[DFT-r2SCAN] Σ51 (551)[1-10] symmetric tilt grain boundary in fcc Cu, 0 K tensile test along the boundary normal without Poisson contraction, 48-site bicrystal, smallest width 2.5 Å, boundary separation 12 Å, cutoff energy 450 eV, strain referenced to the pristine bicrystal length, tensile positive: normal stress (at 18% strain) = 17.7 GPa, normal stress (at 21% strain) = 19.0 GPa, normal stress (at 21.75% strain) = 19.4 GPa
[DFT-r2SCAN] amorphous In-Ga oxide (In:Ga = 1:5), O atom (bonded to 3 Ga; 2.57 Å from the defect) at an O vacancy with two H 4.0 and 5.8 Å away (charge +2; as one H on metal and a hydroxyl; the missing O was bonded to 3 Ga; the metals nearest to the vacant site are Ga at 2.1 Å, Ga at 2.2 Å, Ga at 2.6 Å, Ga at 2.8 Å and Ga at 3.0 Å) (remark: such values missed their lab check; a learned potential made the glass; includes a lasting rearrangement of the glass): quadrupole coupling C_Q of ¹⁷O = 5.28 MHz, field-gradient asymmetry η = 0.50